Simulation summary

crystal; space group; system; functional; remark; A_iso(⁸⁹Y) [MHz]; ⁸⁹Y dipolar hyperfine coupling constant T (A∥ = A_iso + 2T) [MHz]
bixbyite yttria; -; Hf on the Y site complexed with Ca on the Y site, charge -1, spin 1/2, on the Y site with 6 O at a mean 2.28 Å and the Y site with 6 O at a mean 2.28 Å, about C1 symmetry, nucleus: Y with 6 O at 2.24 to 2.39 Å, 3.8 Å from the atom with the most spin; PBEsol on HSE06 geometries; "hardly checked against measurements for such a metal; the orbital term is left out, and may be large; the isotropic part lacks core polarization"; -23.5; -2.35
zinc-blende Si₀.₅Ge₀.₅; -; Y on the Si site, an ordered alloy, charge 0, spin 1/2, about Cs symmetry, nucleus: Y with 4 Ge at 2.73 to 2.82 Å and 1 Si at 3.33 Å, part of the defect, 2.82 Å from the atom with the most spin; hybrid DFT (HSE06); "sensitive to the k-mesh; rough, as it's sensitive to the k-mesh; the isotropic part lacks core polarization"; -4.02; -6.14
hexagonal La2O3; P-3m1; Al on La's site next to Y on La's site, charge -1, spin 1/2, about Cs symmetry, nucleus: Y with 7 O at 2.20 to 2.99 Å and 1 Al at 3.19 Å, part of the defect and with the most spin; DD-PBE0 on HSE06 geometries; the isotropic part lacks core polarization; -8.40; -1.17
monoclinic hafnia; -; Y on the Hf site complexed with Y on the Hf site, charge -1, spin 1/2, about C1 symmetry, nucleus: Y with 7 O at 2.17 to 2.31 Å, part of the defect, 2.26 Å from the atom with the most spin; PBEsol on HSE06 geometries; "a lower, rearranged state exists; the isotropic part lacks core polarization"; 2.98; -0.14
monoclinic zirconium dioxide; -; Y on the Zr site complexed with Hf on the Zr site, charge +1, spin 1, about C1 symmetry, nucleus: Y with 7 O at 2.17 to 2.37 Å, part of the defect, 2.37 Å from the atom with the most spin; r2SCAN on HSE06 geometries; the isotropic part lacks core polarization; 2.72; -0.24
α-quartz germania; -; H at an interstitial site complexed with Y on the Ge site, charge +1, spin 1/2, about C1 symmetry, nucleus: Y with 7 O at 2.01 to 3.03 Å, part of the defect, 3.03 Å from the atom with the most spin; DD-PBE0 on HSE06 geometries; "a lower, rearranged state exists; the isotropic part lacks core polarization"; 0.50; -0.07
alpha-aluminum oxide; -; Y on the Al site complexed with C on the O site, charge +3, spin 1/2, about C1 symmetry, nucleus: Y with 9 O at 2.01 to 3.01 Å and 1 C at 2.31 Å, part of the defect, 2.31 Å from the atom with the most spin; r2SCAN on HSE06 geometries; the isotropic part lacks core polarization; -13.4; -2.73
zircon (ZrSiO₄); -; H at an interstitial site complexed with Y on the Zr site, charge -1, spin 1/2, about C1 symmetry, nucleus: Y with 8 O at 2.22 to 2.50 Å, part of the defect, 3.74 Å from the atom with the most spin; PBEsol on HSE06 geometries; "hardly checked against measurements for such a metal; this charge is never the stable one; the isotropic part lacks core polarization"; 0.09; -0.06
ordered Hf₀.₅Zr₀.₅O₂; Pc; Y on the Zr site complexed with Ti on the Hf site, polar orthorhombic phase, Hf and Zr in alternate (001) planes, charge 0, spin 1/2, about C1 symmetry, nucleus: Y with 8 O at 2.16 to 3.02 Å, part of the defect, 2.38 Å from the atom with the most spin; DD-PBE0 on HSE06 geometries; "hardly checked against measurements for such a metal; a lower, rearranged state exists; the isotropic part lacks core polarization"; 0.56; -0.47